When Ir at the Al position in In3AlAs4 (#215) (an ordered alloy) is calculated with DFT-HSE06, the distance from the Ir atom to its nearest neighbour, As (charge +2) is 2.37 Å, the displacement of the Ir atom from the lattice site (charge +2) is 0.01 Å, the distance from the Ir atom to its nearest neighbour, As (charge +1) is 2.38 Å, the displacement of the Ir atom from the lattice site (charge +1) is 0.09 Å, the distance from the Ir atom to its nearest neighbour, As (charge -1) is 2.43 Å and the displacement of the Ir atom from the lattice site (charge -1) is 0.01 Å.